Simulation summary

Task: estimate the r²SCAN result for TmHg [Pm-3m].
Answer: largest atomic spin magnetic moment 1.454 μ_B

Q: What does GGA-PBE give for SrPbTi₂O₆ [P4mm] (remark: doubtful: it includes the strain energy of another functional's geometry)?
A: The ΔEf is -2.68 eV/atom.